First-principles data

Compound & Symmetry & System & Functional & 5 nm particle formation energy from slabs optimized with a machine learning potential rather than DFT [eV/atom] \\
\hline
Sc3GaO6 & No. 148 & - & r2SCAN+rVV10, with faces that a learned potential relaxed and DFT didn't & -3.314 \\
Ga2V4O9 & P-3c1 & - & r2SCAN+rVV10, with faces that a learned potential relaxed and DFT didn't & -2.350 \\
AgGe2As3 & Cc & - & r2SCAN+rVV10, with faces that a learned potential relaxed and DFT didn't & 0.159 \\
SrPtIn & Pnma & - & r2SCAN+rVV10, with faces that a learned potential relaxed and DFT didn't & -0.684 \\
Dy5Se7 & No. 12 & - & r2SCAN+rVV10, with faces that a learned potential relaxed and DFT didn't & -2.032 \\
Ba2ZnTeO6 & No. 12 & - & r2SCAN+rVV10, with faces that a learned potential relaxed and DFT didn't & -2.162 \\
ZrTiPd & No. 38 & - & r2SCAN, with faces that a learned potential relaxed and DFT didn't & -0.129 \\
CuCdAlTe3 & No. 8 & - & r2SCAN+rVV10, with faces that a learned potential relaxed and DFT didn't & -0.305 \\
BaB2O4 & No. 60 & - & r2SCAN, with faces that a learned potential relaxed and DFT didn't & -2.813 \\
Sr4Mg3Ga5 & No. 194 & face: (0 0 1) & r2SCAN+rVV10, with faces that a learned potential relaxed and DFT didn't & -0.184 \\
Ba7Ti2Nb4O21 & No. 166 & - & r2SCAN, with faces that a learned potential relaxed and DFT didn't & -3.148 \\
Sr4In2N & No. 141 & - & r2SCAN, with faces that a learned potential relaxed and DFT didn't & -0.478 \\
BaNd2ZnO5 & I4/mcm & - & r2SCAN, with faces that a learned potential relaxed and DFT didn't & -2.896 \\
CaCu5-type YCo5 & - & - & r2SCAN, with faces that a learned potential relaxed and DFT didn't & 0.167 \\
Hf3CuGa3 & No. 12 & - & r2SCAN+rVV10, with faces that a learned potential relaxed and DFT didn't & -0.264 \\
YMoF6 & R-3 & - & r2SCAN+U, with faces that a learned potential relaxed and DFT didn't & -3.478 \\